| compound | space group | system | method | result | experimental value |
|---|---|---|---|---|---|
| monoclinic ZnMnS2 | Cm | biaxially strained by -0.75% in the (010) plane | DFT (PBEsol) | lattice parameter along the a axis 6.439 Å; cell parameter along the b axis 3.840 Å; unit cell dimension c 6.620 Å; crystallographic density Dx 3.953 g/cc; average nearest-neighbor distance 2.298 Å; minimum first-shell coordination distance d_min of Mn 2.289 Å | - |
| rock-salt indium(III) phosphide | Fm-3m | - | DFT (PBEsol) | lattice parameter along the a axis 5.452 Å; crystallographic density Dx 5.975 g/cc; average nearest-neighbor distance 2.726 Å | InP (F-43m): density 4.787 g/cm³ (300 K) |